Computed values

With DFT (r2SCAN), we obtain for Ag2CdSiTe2Se2 (P1) a calculated density of 5.60 g/cm^3, a formation energy with respect to competing phases of 47 meV per atom and a cohesive energy per atom of 2.96 eV per atom. With r²SCAN, for the best-conducting or the mean polarisation, we obtain for PbHgSe (lead mercury selenide) (No. 67) (wavelength: 555, thickness: 200) (remark: above a zero of ε1 at 0.72 eV that is too damped to count) a lowest plasmon energy ħω_p (highest-conductivity or averaged polarization) of 12.76 eV. With a calculation of effective masses (r²SCAN on HSE06's structure, without spin-orbit coupling), we obtain for N-Nb₂O₅ an electron DOS mass of 0.83 m0, a density of states effective mass of holes m_dh of 9.60 m0, an avg. m_h* of 11.28 m0, a minimum CB to CB+1 separation ΔE_min around the CBM of 0.11 eV, a lightest principal electron mass of 0.41 m0 and an electron effective mass in the heaviest direction of 1.66 m0. In experiments on Nb2O5 (phase not stated), the electron mass is 3 m_e (density-of-states). With hybrid DFT (HSE06), we obtain for NaTa₃O₈ (sodium tantalum oxide) (No. 72) (temperature: 300) a κ_L along the highest-κ_L direction (BTE, HSE06, 300 K) of 3.99 W/(m K), an average isotopically pure lattice thermal conductivity at 300 K (BTE, HSE06) of 3.21 W/(m K), a four-phonon scattering rate normalized to the total rate for heat-carrying phonons at 300 K (BTE at the HSE06 level) of 12.1 %, a phonon mean free path at 50% cumulative lattice thermal conductivity at 300 K (BTE, HSE06) of 7.5 nm, a κ_lat (a axis, 300 K, HSE06 BTE) of 3.99 W/(m K) and a HSE06 phonon thermal conductivity in the b direction at 300 K from Boltzmann transport theory of 2.95 W/(m K).